{"compound": "CsSiS₃", "space_group": "P1̄", "method": "r2SCAN", "formation energy [eV/atom]": -1.01}
{"compound": "Cd₂GeO₄ (cadmium orthogermanate)", "space_group": "I4/mmm", "method": "vdW-DF-C09", "formation energy [eV/atom]": -1.28}
{"compound": "Zn₂GePbP₄", "space_group": "I4̄", "method": "PBEsol", "formation energy [eV/atom]": -0.09}
{"compound": "Al₂In₄P₃Sb₂As", "space_group": "R3", "method": "HSE06", "formation energy [eV/atom]": -0.29}
{"compound": "Ag3AlS4", "space_group": "Pc", "method": "PET-OMat-S (machine-learned potential)", "formation energy [eV/atom]": -0.31}
{"compound": "Al₂NiRu", "space_group": "P4/mmm", "method": "r2SCAN", "formation energy [eV/atom]": -0.74}
{"compound": "CdSrBa₂Te₄", "space_group": "Imma", "system": "Imma-ordered, unlike-pair fraction 62%", "method": "LDA", "remark": "doubtful: it includes the strain energy of another functional's geometry", "formation energy [eV/atom]": -1.33}
{"compound": "GaRhZr", "space_group": "P6₃/mmc", "method": "SevenNet-l3i5 (machine-learned potential)", "formation energy [eV/atom]": -0.76}
{"compound": "In₂ZrTi₃C₂", "space_group": "P3̄m1", "method": "r2SCAN", "formation energy [eV/atom]": -0.81}
{"compound": "MnVLaP₂", "space_group": "I4̄m2", "method": "rVV10", "remark": "doubtful", "formation energy [eV/atom]": -0.90}
{"compound": "Li2HgSiS3Se", "space_group": "Cc", "method": "HSE06", "formation energy [eV/atom]": -0.91}
{"compound": "Mg5Hf3", "space_group": "I4/mmm", "method": "LAK", "remark": "doubtful: it includes the strain energy of another functional's geometry", "formation energy [eV/atom]": 0.19}
{"compound": "K2TcFCl5", "space_group": "I4mm", "method": "WC", "remark": "doubtful: it includes the strain energy of another functional's geometry", "formation energy [eV/atom]": -1.62}
{"compound": "Al₆Cu₅Pt", "space_group": "Cmmm", "method": "MACE-MPA-0 (machine-learned potential)", "remark": "doubtful: it relaxed to a cell whose proportions differ from the given one's by over 8%", "formation energy [eV/atom]": -0.32}
{"compound": "Cu₈Ru", "space_group": "I4/mmm", "method": "LDA", "remark": "doubtful: it includes the strain energy of another functional's geometry", "formation energy [eV/atom]": 0.16}
{"compound": "Zr₄HfN₅", "space_group": "I4/mmm", "method": "PBEsol", "formation energy [eV/atom]": -1.97}